{"formula": "RbPtO6I", "sg": "P312", "xc": "r2SCAN+D3(BJ)", "conduction-band effective mass [m_e]": 1.91}
{"formula": "potassium gold cadmium sulfide KAuCdS₂", "sg": "P2/c, #13", "xc": "HISS", "conduction-band effective mass [m_e]": 0.41}
{"formula": "CuLi₂S₄Sb", "sg": "Pc, #7", "xc": "PBEsol", "conduction-band effective mass [m_e]": 0.33}
{"formula": "barium strontium nickel hydride BaSr₃Ni₂H₈", "sg": "Amm2, #38", "xc": "r²SCAN", "remark": "doubtful: the gap is so narrow that the bands may be inverted", "conduction-band effective mass [m_e]": 0.27}
{"formula": "As₅Ga₄In₃P₂", "sg": "Cm, #8", "xc": "r²SCAN", "conduction-band effective mass [m_e]": 0.05}
{"formula": "Ge6SnSe8", "sg": "R-3", "xc": "HISS", "conduction-band effective mass [m_e]": 0.57}
{"formula": "Zn2AgF5", "sg": "Cmcm", "xc": "r²SCAN", "conduction-band effective mass [m_e]": 0.46}
{"formula": "Al₂B₂GaInP₆", "sg": "P1, #1", "xc": "LDA", "conduction-band effective mass [m_e]": 0.34}
{"formula": "titanium nickel platinum germanide Ti₄Ni₃PtGe₄", "sg": "P4̄3m, #215", "xc": "PBEsol", "conduction-band effective mass [m_e]": 0.78}
{"formula": "AlIn₃N₈Si₂Zn₂", "sg": "C2, #5", "xc": "SG4", "conduction-band effective mass [m_e]": 0.20}
{"formula": "MgCd3Zn2Te3Se3", "sg": "Cm", "xc": "PBEsol", "conduction-band effective mass [m_e]": 0.08}
{"formula": "rubidium sodium cadmium oxide RbNaCdO₂", "sg": "C2/c, #15", "xc": "PBEsol", "conduction-band effective mass [m_e]": 0.30}
{"formula": "MoSSe", "sg": "Pnnm, #58", "xc": "rVV10", "remark": "doubtful", "conduction-band effective mass [m_e]": 0.62}
{"formula": "aluminum gallium sulfide Al₂GaS₃", "sg": "C2/m, #12", "xc": "r²SCAN", "conduction-band effective mass [m_e]": 0.78}
{"formula": "Sn2SiS4", "sg": "Cm", "xc": "TASK", "remark": "doubtful: the cells may differ in a second way, such as a distortion that only some of them made, so their differences needn't come from the stated change", "conduction-band effective mass [m_e]": 1.03}
{"formula": "rubidium palladium oxide Rb₂PdO₂", "sg": "Cmc2₁, #36", "xc": "r2SCAN+D3(BJ)", "conduction-band effective mass [m_e]": 2.27}
{"formula": "potassium strontium zinc sulfide K₂SrZn₂S₄", "sg": "C2/m, #12", "xc": "r2SCAN+D3(BJ)-ATM", "conduction-band effective mass [m_e]": 0.31}
{"formula": "K2Sc2TeSeS2", "sg": "Cm", "xc": "PBEsol", "remark": "doubtful", "conduction-band effective mass [m_e]": 0.67}
{"formula": "nickel chloride NiCl₂", "sg": "P6₃mc, #186", "case": "two-dimensional crystal, 2 ML", "xc": "rVV10", "conduction-band effective mass [m_e]": 1.25}
{"formula": "Pb4MgSeS4", "sg": "I4/m", "xc": "PBEsol", "conduction-band effective mass [m_e]": 0.21}
{"formula": "GeN₈Si₂Sn₃", "sg": "Cm, #8", "xc": "rev-vdW-DF2", "conduction-band effective mass [m_e]": 0.27}
{"formula": "Ga2TeS", "sg": "C2/m", "case": "sheet, 1 layer", "xc": "r2SCAN+D3(BJ)", "conduction-band effective mass [m_e]": 0.22}
{"formula": "calcium mercury bromide Ca₂HgBr₆", "sg": "C2/m, #12", "case": "two-dimensional crystal, 4 ML", "xc": "r2SCAN+D3(BJ)-ATM", "conduction-band effective mass [m_e]": 0.49}
{"formula": "magnesium molybdenum oxide MgMoO₄", "sg": "C2/c, #15", "xc": "rVV10", "conduction-band effective mass [m_e]": 2.46}
{"formula": "ScIn3S6", "sg": "P21/m", "xc": "PBEsol", "conduction-band effective mass [m_e]": 0.18}
{"formula": "strontium gallium sulfide SrGa₂S₄", "sg": "I422, #97", "xc": "HSE12", "conduction-band effective mass [m_e]": 0.42}
{"formula": "Ge₅Se₁₂Sn", "sg": "C2, #5", "xc": "r²SCAN", "conduction-band effective mass [m_e]": 1.21}
{"formula": "Bi2Sb2S3Te3", "sg": "Pm", "case": "sheet, 2 layers", "xc": "PBEsol+D3(BJ)", "conduction-band effective mass [m_e]": 0.12}
{"formula": "strontium zirconium tin oxide Sr₂ZrSnO₆", "sg": "P2₁/c, #14", "xc": "SG4", "conduction-band effective mass [m_e]": 0.57}
{"formula": "In₂PSb", "sg": "C2, #5", "xc": "r²SCAN", "remark": "doubtful: the gap is so narrow that the bands may be inverted", "conduction-band effective mass [m_e]": 0.03}
{"formula": "AlCuSSe", "sg": "Cc, #9", "xc": "MS0", "conduction-band effective mass [m_e]": 0.19}
{"formula": "lithium silver uranium fluoride LiAgUF₈", "sg": "I4̄m2, #119", "xc": "HISS", "remark": "doubtful", "conduction-band effective mass [m_e]": 8.38}